First-principles data

At the GGA-PBEsol level, lutetium bismuth chloride (LuBiCl₆) (space group No. 146) shows an E_form of -1.67 eV atom⁻¹.